{"compound": "Ba3Cu2Ge7S18", "space_group": "No. 1", "method": "HSEsol", "formation energy [eV per atom]": -0.83}
{"compound": "BaMg3Te4", "space_group": "No. 40", "method": "r2SCAN+rVV10", "net magnetic moment [μB per atom]": 0.00}